Calculated properties

a single Cu adatom on Cu(100) with W in a quarter of its top layer by transition-state theory on r²SCAN+rVV10 with PBEsol's prefactor (remark: not checked against measurements; the added element's arrangement is assumed; the prefactor is assumed, and may be tenfold off) -> rate per path of exchange with a surface atom (25 °C) 2300 s⁻¹, rate per path of exchange with a surface atom (100 °C) 160000 s⁻¹, rate per path of exchange with a surface atom (250 °C) 2.1e+07 s⁻¹, rate per path of exchange with a surface atom (400 °C) 3.1e+08 s⁻¹